PbS in No. 63 by r2SCAN + SOC -> valence spin splitting 0.00 meV, valence spin splitting coefficient α 0.00 eV Å, conduction spin splitting 0.00 meV, conduction spin splitting coefficient α 0.00 eV Å
HfGa₂Br₆ in No. 162 by r2SCAN + SOC -> valence spin splitting 0.00 meV, valence spin splitting coefficient α 0.00 eV Å, conduction spin splitting 0.00 meV, conduction spin splitting coefficient α 0.00 eV Å